Simulation summary

Task: estimate the mBEEF result for neutral interstitial Pd (Pd_i) in hexagonal La2PdSb2 [P63mc] (relative to the pure elements, supercell of 40 atoms) (remark: doubtful: it includes the strain energy of another functional's geometry).
Answer: defect formation energy -0.78 eV

Task: estimate the optB88-vdW result for a neutral vacant vanadium site (Va_V) in tetragonal V2Ru3 [I4/mmm] (supercell size: 25 atoms, chemical potential limit: V-rich) (remark: doubtful: it includes the strain energy of another functional's geometry).
Answer: defect formation energy 1.50 eV

Q: What does hybrid DFT (HSE06) give for a (001)-oriented surface of orthorhombic Ti2BN [Cmcm] (slab thickness = 9.0 Å)?
A: The DOS within ~0.2 eV of E_F is 0.289 states/eV per atom.

Q: What does optB86b-vdW give for Nb3In [P4/mmm]?
A: The DOS within ~0.2 eV of E_F is 0.656 states/eV per atom.

Q: What does N12-SX give for the (100) surface of NaIBr3 [P-1] (11.1 Å film)?
A: The ionization energy is 6.89 eV.

Q: What does hybrid DFT (HSE06) give for a (100)-oriented surface of tetragonal Zn5S2SeTe2 [I-4m2] (slab thickness = 6.1 Å)?
A: The ionization energy is 5.55 eV.

Q: What does PET-OMAD-S (machine-learned potential) give for tetragonal AgZnGa [I4mm]?
A: The formation energy is -0.01 eV/atom.

Task: estimate the DFT (r2SCAN) result for Ca substituting for Ba (6-fold site) in palmierite-type Ba3Nb2O8 [R-3m] (1 in 12).
Answer: cell parameter a 6.054 Å, unit-cell edge length c 21.09 Å, mean dopant-site bond length (CN = 6) 2.475 Å and volume change per atom -1.529 %

Q: What does DFT (r2SCAN) give for Hf3ZrTi4Pd4 [I4mm]?
A: The density is 9.718 g/cc, the avg. NN distance r_NN is 2.804 Å, the cell parameter a is 4.493 Å, the unit-cell edge length c is 21.05 Å, the Zr–neighbour distance averaged over the 14 closest atoms is 3.083 Å and the Hf–neighbour distance averaged over the 14 closest atoms is 3.068 Å.

Q: What does DFT-PBEsol give for a neutral Ir vacancy in La2Ir3Ga [R-3m] (24-atom cell, from the pure elements)?
A: The defect formation energy is 1.80 eV.

Task: estimate the HISS+SOC result for a (010)-oriented surface of monoclinic YSc5S6 [C2/m] (slab thickness = 11.0 Å).
Answer: work function 2.86 eV

Task: estimate the rev-vdW-DF2 result for a two-dimensional structure of trigonal phosphorus (P) [P-3m1] (2-layer).
Answer: avg. NN distance r_NN 2.269 Å, vertical distance between the top and bottom atoms 5.793 Å and average interlayer spacing 4.543 Å

Q: What does hybrid DFT (HSE06) give for a (11-20)-oriented surface of rhombohedral BaVF6 [R-3] (slab thickness = 7.4 Å)?
A: The calculated energy gap is 3.38 eV.

Task: estimate the BLYP result for substitutional In on the Ir site (InIr) in tetragonal Ti3IrO [I4/mcm] (site fraction 1/8) (remark: doubtful: it includes the strain energy of another functional's geometry).
Answer: substitutional energy 2.36 eV

Q: What does DFT (LDA) give for substitutional Ca on the Sr site (CaSr) (6-fold site) in tetragonal tristrontium silicate (Sr3SiO5) [P4/ncc] (site fraction 1/12) (remark: doubtful: it includes the strain energy of another functional's geometry)?
A: The substitutional energy is -0.22 eV.

Task: estimate the DFT (r2SCAN) result for tetragonal MgFe4Rh5 [P4/mmm].
Answer: DOS within ~0.2 eV of E_F 0.453 states/eV per atom, near-E_F spin polarization -65.20 %, shear modulus (VRH average) 97.64 GPa, modulus of elasticity (Hill average) 249.6 GPa, c11 297.0 GPa and c12 144.8 GPa

Task: estimate the hybrid DFT (HSE06) result for substitutional Br on the Se site (BrSe) (next to 2 Cu and 3 Sc) in monoclinic ScCuSe2 [P2/m] (12.5% Br-doped).
Answer: calculated maximum bandgap in the neighbourhood of the Fermi energy 1.202 eV and calculated energy gap between occupied and unoccupied states 0.000 eV

Task: estimate the DFT-PBEsol result for Sc substituting for Ti in UTi2O6 [C2/m] (1 in 8) (remark: doubtful).
Answer: DOS within ~0.4 eV of E_F 0.743 states/eV per atom and near-E_F spin polarization 77.42 %

Task: estimate the TASK result for Rb2VF2Br4 [I4/mmm].
Answer: net spin moment 0.11 Bohr magnetons per atom

Task: estimate the hybrid DFT (HSE06) result for the (10-10) surface of PdGaO2 [R-3m] (8.4 Å film).
Answer: DOS within ~0.2 eV of E_F 0.167 states/eV per atom

Q: What does DFT-PBEsol give for a slab cut parallel to the (110) plane of molybdenum phosphide (MoP) (roughly 8 Å in thickness, outermost P sites occupied by As)?
A: The avg. NN distance r_NN is 2.370 Å, the vertical distance between the top and bottom atoms is 7.196 Å and the first-neighbor distance from a substitutional site to the film's host atoms is 2.503 Å.

Task: estimate the hybrid DFT (HSE06) result for rubidium incorporated on the potassium sublattice (next to 4 Bi, 1 K and 6 Na) in Bi2Na3K3 [P3m1] (1 of 12 replaced).
Answer: calculated maximum bandgap in the neighbourhood of the Fermi energy 0.327 eV and calculated energy gap between occupied and unoccupied states 0.327 eV

Task: estimate the DFT (r2SCAN) result for tetragonal MnSn4Te4Se [I4].
Answer: density 6.141 g/cc, avg. NN distance r_NN 2.880 Å, cell parameter a 9.748 Å, unit-cell edge length c 6.369 Å, Te–neighbour distance averaged over the 6 closest atoms 3.148 Å and Se–neighbour distance averaged over the 6 closest atoms 3.046 Å

Task: estimate the DFT-PBEsol result for orthorhombic Ti3V2Al [Cmmm].
Answer: DOS within ~0.4 eV of E_F 1.545 states/eV per atom, shear modulus (VRH average) 35.89 GPa, modulus of elasticity (Hill average) 98.96 GPa, maximum zone-centre vibrational frequency of the computational cell 349.2 cm⁻¹, VRH Poisson's ratio 0.379 and longitudinal wave velocity of the polycrystalline aggregate 6.056 km/s

Q: What does r²SCAN+D3(BJ)-ATM give for the (100) surface of CaIr2SiGe [P4/nmm] (8.3 Å film)?
A: The work function is 4.15 eV.

Q: What does hybrid DFT (HSE06) give for a neutral vacant Al site (VAl) in tetragonal Zr2AgAl [P4/mmm] (relative to the pure elements, supercell of 32 atoms) (remark: doubtful: it includes the strain energy of another functional's geometry)?
A: The defect formation energy is 3.13 eV.

Q: What does hybrid DFT (HSE06) give for a neutral vacant As site (VAs) (site 1 of 2) in orthorhombic Nb8As3P5 [Cmm2] (relative to the pure elements, supercell of 32 atoms) (remark: doubtful: it includes the strain energy of another functional's geometry)?
A: The defect formation energy is 4.19 eV.

Task: estimate the DFT (r2SCAN) result for substitutional Br on the S site (BrS) (next to 2 Cu and 2 Ge) in orthorhombic copper germanium sulfide (Cu2GeS3) [Imm2] (site fraction 1/15).
Answer: cell parameter a 3.872 Å, unit-cell parameter b 11.13 Å, unit-cell edge length c 5.237 Å, mean dopant-site bond length (CN = 4) 2.709 Å and volume change per atom 2.802 %

Task: estimate the PBEsol+DMFT result for trigonal Ba3Rh2BiO9 [P-3m1].
Answer: largest lasting magnetic moment of any d shell in the paramagnetic regime 0.697 μ_B and maximum instantaneous local moment of a d shell 1.514 μ_B

Task: estimate the hybrid DFT (HSE06) result for a neutral vacant Sr site (VSr) in tetragonal Sr2Pt3AgSn4 [P-4m2] (relative to the pure elements, supercell of 30 atoms) (remark: doubtful: it includes the strain energy of another functional's geometry).
Answer: defect formation energy 3.65 eV

Task: estimate the N12-SX result for the (110) surface of Sr2GeN2 [Cmce] (9.7 Å film).
Answer: calculated energy gap 1.06 eV

Task: estimate the DFT (r2SCAN) result for the (10-10) surface of CaIrSn [P-62m] (6.2 Å film).
Answer: DOS within ~0.2 eV of E_F 0.265 states/eV per atom